crystal	symmetry	case	theory	remark	total magnetic moment per cell [μB]	largest on-site spin moment [μB]
CuSrF4	I4/mcm	Cl substituting for F, 1/16 substitution	DFT (r2SCAN)	-	4	0.785
Y4S3O4	Amm2	neutral vacancy on the Y sublattice (site 3 of 3), simulation box of 33 atoms	BEEF-vdW	-	0.946	0.138
KNaPb2Br6	R3	neutral Na-on-Pb antisite (site 1 of 2), 30-atom cell	DFT (r2SCAN)	doubtful: the moment doesn't fit the electron count, so bands are partly filled on this k-mesh	0.570	0.041
Gd2SCl4	C2/c	neutral Cl-on-S antisite, 28-atom cell	DFT (PBEsol)	-	55	6.853
trirutile VTa2O6	-	Au substituting for Ta, 1/8 substitution	DFT (r2SCAN)	not the ground state	8	1.709
alpha-NiMoO4	C2/m	Cd substituting for Ni (site 1 of 2), 1 in 4	HLE17	-	5.992	1.617
Y3LaO6	R3	Hf substituting for La, 1/4 substitution	BLYP	-	1	0.323
Zn6HgS5Se2	Cm	N substituting for S (site 1 of 5), 1/15 substitution	hybrid DFT (HSE06)	doubtful	0.000	0.130
stannite-type InMn2CuSe4	-	Ag substituting for Mn, 1/8 substitution	DFT (PBEsol)	-	4	4.027
CrZnScO4	Imma	neutral antisite Zn on the Sc sublattice, simulation box of 28 atoms	r²SCAN+rVV10	doubtful: the moment doesn't fit the electron count, so bands are partly filled on this k-mesh	0.541	2.457
CuFeK2C6N6	P-1	neutral vacancy on the N sublattice (site 3 of 3), simulation box of 32 atoms	DD-RSH-CAM	-	1	0.874
Cu3V2O8	P21/c	Li substituting for Cu (site 2 of 2), 1 in 6	BLYP	not the ground state	4	0.533
AlAgSiSe4	I-4	Mn substituting for Ag, 1/5 substitution	r²SCAN+rVV10	-	4	3.951
RuLi2Na2O4	C2/m	Pb substituting for Li, 1/6 substitution	r²SCAN+rVV10	not the ground state	5	1.245
Zn2CdBeS4	R3m	neutral Cu interstitial, simulation box of 32 atoms	DFT (PBEsol)	doubtful	0.221	0.018
Cr4ZnCuS8	I-4m2	neutral vacancy on the S sublattice (next to 3 Cr and 1 Cu), simulation box of 28 atoms	HISS	-	24	3.000